Simulation summary

formula, space group, case, functional, remark, defect formation enthalpy ΔHf [eV]
tetragonal TiCrN, P4/nmm, "neutral Cr vacancy defect, supercell size: 24 atoms, reference: pure elements", LDA, doubtful: it includes the strain energy of another functional's geometry, 3.10
tetragonal Ba2Rh3IrSn4, P-4m2, "neutral interstitial Ir, supercell size: 30 atoms, reference: pure elements", rev-vdW-DF2, doubtful: it includes the strain energy of another functional's geometry, 2.36
Mo10Si5P, C2, "neutral Mo-on-Si antisite (next to 10 Mo), 32-atom cell, from the pure elements", r2SCAN+D3(BJ)-ATM, -, 1.98
tetragonal W2CoPt, I4/mmm, "neutral antisite W on the Pt sublattice, supercell size: 36 atoms, reference: pure elements", r2SCAN+rVV10, -, 1.68
rhombohedral Ba3ZnO4, R-3c, "neutral Ba vacancy defect, supercell size: 32 atoms, reference: pure elements", PBEsol, -, 6.69
monoclinic Sn7Si5, Pm, "neutral Sn vacancy defect (site 7 of 7), Si-rich case, periodic cell with 24 atoms", SevenNet-l3i5 (machine-learned potential), -, 2.53
HfTi2O6, P1, "neutral Li interstitial, 36-atom cell, from the pure elements", PBEsol, -, -2.14
Cr2Ir3B5, Imm2, "neutral Ir vacancy (4-fold site), 50-atom cell, from the pure elements", LDA, doubtful: it includes the strain energy of another functional's geometry, 4.00
LaIrAuAl5, Imm2, "neutral Ir vacancy, 32-atom cell, from the pure elements", PET-OMAD-S (machine-learned potential), -, 2.82
tetragonal Na2MnSiSe4, P-4, "neutral Si vacancy defect, supercell size: 32 atoms, reference: pure elements", r2SCAN+rVV10, doubtful: it includes the strain energy of another functional's geometry, 4.43
trigonal VHfTaC3, P3m1, "neutral Hf vacancy defect (site 1 of 2), supercell size: 48 atoms, reference: pure elements", rSCAN, doubtful: it includes the strain energy of another functional's geometry, 6.39
tetragonal Sc3Pd12Al, P4/mmm, "neutral B interstitial, supercell size: 32 atoms, reference: pure elements", PBEsol, -, -1.37